Calculated properties

Calculations on Ti on Hf's site next to Y on Hf's site in monoclinic HfO2 [P21/c] (charge 0, spin 1/2, about C1 symmetry, nucleus: Hf with 7 O at 2.01 to 2.28 Å, 2.16 Å from the atom with the most spin) with hybrid DFT (HSE06) (remark: a lower, rearranged state exists; the isotropic part lacks core polarization) yield a principal component of A(¹⁷⁷Hf) with the smallest absolute value of -12.0 MHz, a principal component of A(¹⁷⁷Hf) with the second-largest magnitude of -13.5 MHz and a largest-magnitude principal value of the ¹⁷⁷Hf hyperfine tensor of -14.1 MHz.